DFT results

DFT (r2SCAN) run on Nb4W2C3 [C2/m] finished: average nearest-neighbor distance at the 3-coordinate W site = 2.136 Å
DFT (r2SCAN) run on Ta4NbW3C4 [Pm] finished: average nearest-neighbor distance at the 3-coordinate W site = 2.139 Å